DFT results

CaCeH5 [No. 109] / DFT-r2SCAN / centre of gravity of the occupied Ce 4f states with respect to the Fermi energy: -0.37 eV
K2EuCuCl6 [No. 2] / r²SCAN+U+rVV10 / centre of gravity of the occupied Cu 3d states with respect to the Fermi energy: -2.83 eV / chlorine 3p occupation number per atom: 5.6 / centre of gravity of the occupied Cl 3p states with respect to the Fermi energy: -3.09 eV
Rb3CaCe3S8 [R-3m] / r²SCAN+rVV10 / centre of gravity of the occupied S 3p states with respect to the Fermi energy: -2.26 eV
U2Cu4As5 [No. 139] / DFT-r2SCAN / centre of gravity of the occupied As 4s states with respect to the Fermi energy: -11.40 eV / arsenic 4p occupation number per atom: 3.6 / centre of gravity of the occupied As 4p states with respect to the Fermi energy: -3.63 eV